With r2SCAN with HSE06 band edges, we obtain for Nb on Ti's site in Sr5Ti2N6 in C2/c (remark: further charges may be stable) a number of unpaired electrons in the +1 charge state of 0.00 and a number of unpaired electrons in the 0 charge state of 1.

With r2SCAN with HSE06 band edges, we obtain for a V_Ba center in Ba₃Hf₂O₇ in I4/mmm, #139 (site 4e at 0 0 0.19) a number of unpaired electrons in the -1 charge state of 1 and a number of unpaired electrons in the -2 charge state of 0.00.

Calculations on a Zn_Sr center in double perovskite Sr₂ZnMoO₆ in I4/m, #87 with r2SCAN with HSE06 band edges yield a full width at half maximum of the emission band at 300 K for electron capture at charge +3 of 0.79 eV.

Calculations on a (001)-oriented FeCo₃Ga₄ surface in P4/mmm, #123 (half a layer of Fe termination above Ga) with r2SCAN yield an E_vac − EF of 4.01 eV.

Calculations on a V_Ga center in BiGaIr₂S₆ in P2₁/m, #11 with DD-RSH-CAM yield an E(0/1-) - E_VBM of 0.24 eV, an E_CBM - E(0/1-) of 1.52 eV, an E(1-/2-) - E_VBM of 0.88 eV, an E_CBM - E(1-/2-) of 0.88 eV, an E(2-/3-) - E_VBM of 1.18 eV and an E_CBM - E(2-/3-) of 0.58 eV.

With HSE06, we obtain for CaBi2Se4 in R-3m a calculated bandgap in the monolayer limit of 1.90 eV.

Calculations on Ba vacancy in BaAl4O7 in Pmn21 (in the growth that favours it most) with r2SCAN with HSE06 band edges yield a charge-state +2 formation energy (EF at the VB maximum) of 4.27 eV, a charge-state -1 formation energy (EF at the VB maximum) of 6.09 eV and a charge-state -2 formation energy (EF at the VB maximum) of 8.34 eV.

Calculations on Ge migration by the vacancy mechanism in Y2O3 (bixbyite, on Y's site, paired with a vacancy of Y, charge -2) with HSE06 (remark: this method missed its lab check) yield an energy barrier for migration in three dimensions of 2.55 eV.

With HSE06, we obtain for a random solid solution of (Ag₀.₁₂₅Cu₀.₈₇₅)₂CdGeS₄ in Pmn2₁, #31 a calculated energy band gap of 1.65 eV.

With r2SCAN+rVV10 with HSE06 band edges, we obtain for a Sᵢ center in SrAu₂S₂ in I4₁/amd, #141 (remark: further charges may be stable) an E(0/2-) - E_VBM of 2.04 eV and an E_CBM - E(0/2-) of 0.39 eV.

With HSE06, we obtain for the Sn_Hf–Ti_Hf center in m-HfO₂ an E(1+/0) - E_VBM of 0.35 eV, an E_CBM - E(1+/0) of 5.34 eV, an E(0/1-) - E_VBM of 3.73 eV, an E_CBM - E(0/1-) of 1.96 eV, an E(1-/3-) - E_VBM of 4.64 eV and an E_CBM - E(1-/3-) of 1.05 eV.

Calculations on a Cl_O center in V₂O₃(SeO₄)₂ in C2/c, #15 (site 8f at 0.15 0.12 0.91) with r2SCAN with HSE06 band edges yield an E(1+/0) - E_VBM of 2.48 eV, an E_CBM - E(1+/0) of 1.25 eV, an E(0/1-) - E_VBM of 3.05 eV and an E_CBM - E(0/1-) of 0.69 eV.